First-principles data

The band of the bend of OH bonded to Si (the higher in wavenumber of 2 such; one mode per cell) at the reacting site before the step Hf-O-H* + ZnEt2 → Hf-O-ZnEt* + C2H6 (earlier: HfCl4 binds at O-H and loses Cl as HCl, then H2O replaces the grafted group's Cl with OH, releasing HCl (three times)) on OH-terminated α-cristobalite SiO$_2$(101) with 4.9 single Si-OH groups per nm² (1.6 nm² cell) was studied in DFT (PBEsol) (remark: not checked against measurements), where its per-cell infrared absorption intensity for light polarized normal to the surface equals 21 km/mol.